Calculated properties

Q: What does r²SCAN+rVV10 give for a Se vacancy with added 2 H near the interface of amorphous Al2O3 on monolayer WSe2 (at a depth of 1.6 Å in single-layer WSe₂ from interface 1) (remark: one site in one model; shallow levels aren't counted; includes a wider rearrangement of the stack)?
A: The q_stable at EF = EV(monolayer WSe₂) is 2 e and the stable defect charge at EC − EF = 0 in 1L WSe₂ is -2 e.